Simulation summary

Crystal  Space group  Case  Theory  Density of states within about 0.2 eV of the Fermi energy [states/eV per atom]
Sc2Ru3In  Cmmm  (100) surface, 4.4 Å film  r2SCAN+D3(BJ)-ATM  1.315